crystal & theory & remark & rate per path of hopping along the step's foot (25 °C) [s⁻¹] & rate per path of hopping along the step's foot (100 °C) [s⁻¹] & rate per path of hopping along the step's foot (250 °C) [s⁻¹] & rate per path of hopping along the step's foot (400 °C) [s⁻¹] \\
\hline
a single Ir adatom at a B step (with a triangular microfacet), with Zn in every second site of its edge, of Ir(111) & transition-state theory on r2SCAN+rVV10 & this method missed its lab check on barriers; the adatom is metastable, as it's lower once it enters or rearranges the surface; the added element's arrangement is assumed & 1.1 & 300 & 190000 & 6.7e+06 \\
homoepitaxial Cu adatom at a close-packed step of Cu(100), Al solute atoms sitting in every other site of the step edge & transition-state theory on PBEsol with r2SCAN+rVV10's prefactor & the same calculation in r2SCAN+rVV10 missed its lab check on barriers; the added element's arrangement is assumed & 5.4e+06 & 8e+07 & 1.7e+09 & 9.6e+09 \\